crystal, system, functional, remark, result
Au atom occupying an Ti site in amorphous Ti47N33O20, site-averaged, r²SCAN, not checked against measurements; a learned potential made the glass; some hops don't start from their lowest state; only 2 sites gave a value; sites were chosen for an easy hop of the host's atom, vacancy exchange barrier with a neighboring Ti vacancy 1.04 eV
Sn atom occupying an Ti site in amorphous Ti35Al15N50, site-averaged, RPBE on r2SCAN geometries, not checked against measurements; a learned potential made the glass; some hops don't start from their lowest state; some hops end in hardly any well; sites were chosen for an easy hop of the host's atom, vacancy exchange barrier with a neighboring Ti vacancy 0.69 eV
Ge atom occupying an Ti site in amorphous Ti42Si8N50, site-averaged, PBEsol on r2SCAN geometries, not checked against measurements; a learned potential made the glass; other atoms move most in some hops; some hops don't start from their lowest state; sites were chosen for an easy hop of the host's atom, vacancy exchange barrier with a neighboring Ti vacancy 0.53 eV; activation energy offset from titanium self-diffusion by vacancy hopping (migration energy difference minus vacancy binding energy) -0.93 eV
Au atom occupying an Ti site in amorphous TiB2, site-averaged, RPBE on r2SCAN geometries, not checked against measurements; a learned potential made the glass; other atoms move most in some hops; some hops don't start from their lowest state; some hops end in hardly any well; sites were chosen for an easy hop of the host's atom, vacancy exchange barrier with a neighboring Ti vacancy 0.79 eV
Zn on Ti's site in amorphous TiSi, mean over sites, PBEsol on r2SCAN geometries, not checked against measurements; a learned potential made the glass; some hops end in hardly any well; only 2 sites gave a value; sites were chosen for an easy hop of the host's atom, vacancy exchange barrier with a neighboring Ti vacancy 0.29 eV